HfRhGa2 (Cmcm) by r²SCAN => mean Bader basin volume (Hf) 14.5 Å³, mean Bader basin volume (Rh) 19.7 Å³, mean Bader basin volume (Ga) 15.2 Å³
AgBiO3 (R-3) by r²SCAN => mean Bader basin volume (Ag) 18.4 Å³, mean Bader basin volume (Bi) 13.6 Å³, mean Bader basin volume (O) 13.9 Å³